Relaxed structures from a DFT study of one impact of a neutral 25 eV Xe atom on GaN(0001), with three Cl for every four top Ga atoms; incident along the normal, on a line that passes 1.42 Å from Cl 1.8 Å above the top and 0.16 Å from Ga 0.1 Å below the top

They can include metastable forms, forms that only their symmetry keeps from distorting, and reference structures, such as a clean host or a free molecule. Many lattices were held, and may come from another functional. Learned potentials proposed many of the starting structures, and made any amorphous part.

A slab after an impact (9 Cl, 72 Ga, 9 H and 72 N atoms), relaxed in r2SCAN with the first 33 atoms held:
162
Lattice="-5.5028 9.5311 0 -11.0056 0 0 0 0 30.7" pbc="T T F"
H -9.177 0.01 2
H -11.912 1.589 2
H -9.177 3.168 2
H -3.674 3.187 2
H -6.409 4.766 2
H -3.674 6.345 2
H -9.177 6.364 2
H -11.912 7.943 2
H -9.177 9.522 2
N -3.667 0.003 3.02
N -6.42 1.589 2.954
N -0.921 1.589 3.02
N -9.17 3.18 3.02
N -3.667 3.174 3.02
N -11.923 4.766 2.954
N -6.423 4.766 3.02
N -14.672 6.357 3.02
N -9.17 6.351 3.02
N -11.926 7.943 3.02
N -6.42 7.943 2.954
N -14.672 9.528 3.02
Ga -7.298 0.068 3.603
Ga -10.088 1.589 3.639
Ga -4.665 1.589 3.603
Ga -7.298 3.109 3.603
Ga -12.8 3.245 3.603
Ga -10.167 4.766 3.603
Ga -4.586 4.766 3.639
Ga -12.8 6.286 3.603
Ga -7.298 6.422 3.603
Ga -10.088 7.943 3.639
Ga -4.665 7.943 3.603
Ga -7.298 9.463 3.603
N -1.839 0.007 5.565
N -10.089 1.588 5.565
N -4.578 1.588 5.565
N -7.342 3.185 5.565
N -1.839 3.17 5.565
N -10.081 4.766 5.564
N -4.586 4.765 5.564
N -7.342 6.347 5.564
N -12.845 6.361 5.565
N -15.584 7.942 5.565
N -10.088 7.942 5.565
N -12.845 9.523 5.566
Ga -3.664 0.007 6.225
Ga -6.421 1.589 6.195
Ga -0.927 1.588 6.226
Ga -9.168 3.184 6.223
Ga -3.664 3.17 6.225
Ga -11.924 4.765 6.197
Ga -6.429 4.766 6.224
Ga -9.167 6.346 6.225
Ga -14.671 6.361 6.225
Ga -11.931 7.942 6.225
Ga -6.421 7.942 6.198
Ga -14.671 9.522 6.224
N -9.174 0 8.176
N -6.42 1.59 8.163
N -0.918 1.589 8.177
N -9.173 3.177 8.175
N -3.668 3.179 8.177
N -11.923 4.765 8.165
N -6.419 4.768 8.176
N -9.171 6.354 8.176
N -3.669 6.354 8.176
N -11.92 7.942 8.177
N -6.422 7.943 8.165
N -9.171 9.53 8.176
Ga -7.336 0.003 8.816
Ga -10.089 1.589 8.824
Ga -4.587 1.588 8.82
Ga -12.838 3.18 8.825
Ga -7.336 3.178 8.821
Ga -10.091 4.766 8.823
Ga -4.586 4.766 8.826
Ga -12.839 6.351 8.822
Ga -7.336 6.357 8.827
Ga -10.085 7.942 8.827
Ga -4.591 7.941 8.824
Ga -7.336 9.528 8.826
N -7.337 0.001 10.765
N -1.832 0.001 10.78
N -10.089 1.589 10.774
N -4.585 1.588 10.771
N -12.838 3.178 10.783
N -7.338 3.188 10.774
N -10.09 4.768 10.777
N -4.583 4.768 10.778
N -12.84 6.354 10.775
N -7.337 6.359 10.785
N -10.078 7.94 10.78
N -4.594 7.936 10.78
Ga -3.665 0.003 11.428
Ga -6.422 1.594 11.402
Ga -0.915 1.586 11.429
Ga -9.174 3.179 11.419
Ga -3.671 3.178 11.421
Ga -11.92 4.77 11.428
Ga -6.414 4.775 11.431
Ga -9.169 6.348 11.442
Ga -14.673 6.354 11.433
Ga -11.916 7.943 11.404
Ga -6.425 7.947 11.448
Ga -14.678 9.526 11.406
N -6.436 1.611 13.347
N -3.665 0.015 13.379
N -11.912 1.591 13.383
N -9.179 3.177 13.373
N -3.676 3.177 13.375
N -11.92 4.782 13.383
N -6.397 4.791 13.383
N -9.166 6.336 13.395
N -14.661 6.356 13.385
N -11.893 7.957 13.352
N -6.437 7.957 13.403
N -14.681 9.511 13.355
Ga -7.336 0.005 13.962
Ga -10.071 1.571 14.02
Ga -4.612 1.592 14.015
Ga -12.841 3.184 14.003
Ga -7.341 3.211 14.002
Ga -12.821 6.389 14.02
Ga -10.06 7.945 14.025
Ga -4.596 7.93 14.038
Ga -1.843 0.02 14.063
Ga -10.092 4.753 14.058
Ga -4.567 4.772 14.056
Ga -7.335 6.359 14.06
N -7.332 0.015 15.91
N -12.839 3.197 15.94
N -7.347 3.273 15.938
N -1.866 0.084 16.043
N -10.034 1.504 15.975
N -4.683 1.61 15.968
N -10.107 4.703 16.041
N -4.508 4.779 16.03
N -7.332 6.371 16.02
N -12.765 6.452 15.975
N -9.997 7.943 15.964
N -4.63 7.879 15.978
Ga -6.523 1.635 16.57
Ga -11.877 1.659 16.618
Ga -3.652 3.143 16.622
Ga -11.961 4.784 16.621
Ga -11.833 8.04 16.584
Ga -14.637 9.431 16.595
Ga -3.724 0.08 16.705
Ga -9.161 3.097 16.687
Ga -6.372 4.807 16.653
Ga -9.163 6.323 16.662
Ga -14.575 6.372 16.714
Ga -6.456 7.984 16.668
Cl -7.808 1.979 18.492
Cl -11.048 2.574 18.547
Cl -13.283 5.123 18.521
Cl -14.277 8.264 18.538
Cl -10.964 9.005 18.506
Cl -3.319 1.937 18.551
Cl -5.969 4.832 18.795
Cl -9.421 5.969 18.8
Cl -6.713 8.336 18.806
